## gaseous TaF4(OH), name: tetrafluoro(hydroxo)tantalum
binary-encounter-Bethe (BEB) theory on G0W0 levels//ωB97X-D3(BJ) results
remark: not checked against measurements
total cross section for ionization by electron impact at 200 eV: 9.40 Å²
total cross section for ionization by electron impact at 500 eV: 6.20 Å²
total cross section for ionization by electron impact at 1000 eV: 3.94 Å²

## gaseous BF3(OMe2), name: (dimethyl ether)trifluoroboron
binary-encounter-Bethe (BEB) theory on G0W0 levels//ωB97X-D3(BJ) results
remark: not checked against measurements
total cross section for ionization by electron impact at 200 eV: 10.7 Å²
total cross section for ionization by electron impact at 500 eV: 6.78 Å²
total cross section for ionization by electron impact at 1000 eV: 4.25 Å²

## gaseous BF3(OH2), name: aquatrifluoroboron
binary-encounter-Bethe (BEB) theory on G0W0 levels//ωB97X-D3(BJ) results
remark: not checked against measurements
total cross section for ionization by electron impact at 200 eV: 6.72 Å²
total cross section for ionization by electron impact at 500 eV: 4.44 Å²
total cross section for ionization by electron impact at 1000 eV: 2.82 Å²

## gaseous C2H5F, name: fluoroethane
binary-encounter-Bethe (BEB) theory on G0W0 levels//ωB97X-D3(BJ) results
remark: not checked against measurements
total cross section for ionization by electron impact at 200 eV: 5.61 Å²
total cross section for ionization by electron impact at 500 eV: 3.45 Å²
total cross section for ionization by electron impact at 1000 eV: 2.13 Å²

## gaseous CF2, name: difluorocarbene
binary-encounter-Bethe (BEB) theory on G0W0 levels//ωB97X-D3(BJ) results
remark: not checked against measurements
total cross section for ionization by electron impact at 200 eV: 3.59 Å²
total cross section for ionization by electron impact at 500 eV: 2.38 Å²
total cross section for ionization by electron impact at 1000 eV: 1.52 Å²

## gaseous SnCl(OH)3, name: chlorotrihydroxotin
binary-encounter-Bethe (BEB) theory on G0W0 levels//ωB97X-D3(BJ) results
remark: not checked against measurements
total cross section for ionization by electron impact at 200 eV: 10.0 Å²
total cross section for ionization by electron impact at 500 eV: 6.04 Å²
total cross section for ionization by electron impact at 1000 eV: 3.70 Å²

## gaseous HfF4(OMe2), name: (dimethyl ether)tetrafluorohafnium
binary-encounter-Bethe (BEB) theory on G0W0 levels//ωB97X-D3(BJ) results
remark: not checked against measurements
total cross section for ionization by electron impact at 200 eV: 13.7 Å²
total cross section for ionization by electron impact at 500 eV: 8.77 Å²
total cross section for ionization by electron impact at 1000 eV: 5.51 Å²